First-principles data

- In2WO3 (P-1, no. 2): r²SCAN mean atomic volume 16.4 Å³/atom